Mn3Sn in P63/mmc, (0001) slab, film thickness 6.4 Å
functional: DFT-PBEsol
surface energy: 1.95 J m⁻²

Ni, (0001) film, about 12 Å thick
functional: DFT (LDA)
magnetic moment: 0.62 Bohr magnetons per atom

Ti2TaWN2 in P4mm, (110) slab, film thickness 6.5 Å
functional: PET-MAD-S 1.6 (machine-learned potential)
surface energy: 1.86 J m⁻²

Cd7HgSe6Te2 in Amm2, As substituting for Se (site 4 of 4), 1 in 12
functional: DFT-PBE
remark: doubtful: it includes the strain energy of another functional's geometry
energy of substitution: 1.92 eV

Cd5Hg2SeTe6 in Imm2
functional: DFT-r2SCAN
a: 4.602 angstrom
lattice constant b: 32.19 angstrom
length of lattice vector c: 6.489 angstrom

tin(II) oxide in Pmn21, 2D sheet, number of layers: 4
functional: PBE+D3(BJ)
hole conductivity effective mass (directional harmonic mean): 1.781 m_e

sodium iodide in Fm-3m, (110) slab, film thickness 11.3 Å
functional: DFT-PBEsol
electron affinity (EA): 2.39 eV
experiment: NaI (Fm-3m): electron affinity = 1.5 eV

cubic Laves phase HfV2
functional: PW91
remark: doubtful
density of states within about 0.4 eV of the Fermi energy: 1.913 states/eV per atom